Calculated properties

[GGA-PBEsol] AgZnAsO4 (space group I-4, tetragonal), (100) slab, d_slab = 12.4 Å: theoretical bandgap energy = 1.01 eV
[HISS] LaY4Au5 (space group P4/mmm, tetragonal), (110) slab, d_slab = 10.0 Å: theoretical bandgap energy = 0.00 eV
[HSE06] Pb3Sn2SeTe4 (space group I4/mmm, tetragonal), (110) slab, d_slab = 12.6 Å: theoretical bandgap energy = 0.88 eV
[r²SCAN] SrSiV2O8 (space group P-3, trigonal): theoretical bandgap energy = 3.35 eV
[HISS+SOC] RaCd2Sb2 (space group P-3m1, trigonal): theoretical bandgap energy = 0.45 eV
[HSE03] RhCo3 (space group P63/mmc, hexagonal), (0001) slab, d_slab = 6.1 Å: theoretical bandgap energy = 0.00 eV
[HISS] Au8AgZn6, thin (0001)-oriented layer, with a thickness of about 11 Å, orientation given in the ordered crystal's own axes: theoretical bandgap energy = 0.00 eV
[PBEsol+DMFT] ScVSb (space group Pnma), (100) surface, 10.7 Å film: theoretical bandgap energy = 0.00 eV
[r²SCAN] PdNb2S2Se4 (space group C2/m, monoclinic), free-standing 2D crystal, number of layers: 2: theoretical bandgap energy = 0.00 eV
[HISS] IrRhZn4Si2, thin (11-20)-oriented layer, roughly 8 angstroms thick: theoretical bandgap energy = 0.00 eV
[HISS] SrPd2InSi (space group P4/nmm, tetragonal), (100) slab, d_slab = 4.3 Å: theoretical bandgap energy = 0.00 eV
[r²SCAN] Ti4AgAu3Zn8 (space group I4/mmm, tetragonal): theoretical bandgap energy = 0.00 eV
[r²SCAN-L] PdAg3 (space group P63/mmc), (10-10) surface, 9.8 Å film: theoretical bandgap energy = 0.00 eV
[HSE06] SrTaNiAs2 (space group F222, orthorhombic): theoretical bandgap energy = 0.00 eV
[HSE06] HfTiCu (space group P4/mmm), (101) surface, 11.7 Å film: theoretical bandgap energy = 0.00 eV
[MS0] InGa2Al2P5 (space group Cm, monoclinic): theoretical bandgap energy = 2.04 eV
[HSE06] V2MoPd, thin (110)-oriented layer, ≈11 Å thick, Pd → Zn substitution at the outermost Pd sites: theoretical bandgap energy = 0.00 eV
[MS-PBEl] PbCdSn2Se4 (space group Pmmm, orthorhombic): theoretical bandgap energy = 0.00 eV
[HSE06] MgPb3SnS5 (space group R3m, rhombohedral), (11-20) slab, d_slab = 6.1 Å: theoretical bandgap energy = 0.98 eV
[HISS] HfTiTaPd (space group P4mm, tetragonal), (110) slab, d_slab = 6.8 Å: theoretical bandgap energy = 0.00 eV
[LDA] cobalt phosphosulfide (space group Pca21, orthorhombic): theoretical bandgap energy = 1.09 eV [experiment: CoPS (pyrite-type derivative, tetragonal): band gap 0.4 eV (298 K)]
[LDA] HfPdCuGa (space group F-43m, cubic), (110) slab, d_slab = 4.4 Å: theoretical bandgap energy = 0.00 eV
[BLYP] ordered Pt3Al0.5Ga0.5 (space group I-42m, tetragonal): theoretical bandgap energy = 0.00 eV
[HSE12s] NiCu5Al6 (space group Cmmm, orthorhombic): theoretical bandgap energy = 0.00 eV
[r²SCAN] KSrBi, thin (10-10)-oriented layer, ≈10 Å thick, Bi → Sb substitution at the outermost Bi sites: theoretical bandgap energy = 0.00 eV
[HSE06] GeBi2S4 (space group R-3m, rhombohedral), free-standing 2D crystal, number of layers: 2: theoretical bandgap energy = 1.32 eV
[HISS] ZrPdSb (space group Pnma, orthorhombic), (001) slab, d_slab = 15.8 Å: theoretical bandgap energy = 0.00 eV
[r²SCAN+rVV10] NbRu3Ni2Al4 (space group Amm2), (010) surface, 4.2 Å film: theoretical bandgap energy = 0.00 eV
[HSE12] Ti2WAl (space group Fm-3m, cubic), (110) slab, d_slab = 6.7 Å: theoretical bandgap energy = 0.00 eV
[r²SCAN] Ti2NbSb (space group P4/mmm, tetragonal), (110) slab, d_slab = 9.7 Å: theoretical bandgap energy = 0.00 eV
[HSE06] cesium plutonyl chloride (space group C2/m, monoclinic), (001) slab, d_slab = 17.7 Å: theoretical bandgap energy = 2.93 eV
[r²SCAN] TiCo2Sn (space group P4/mmm, tetragonal), (110) slab, d_slab = 8.7 Å: theoretical bandgap energy = 0.00 eV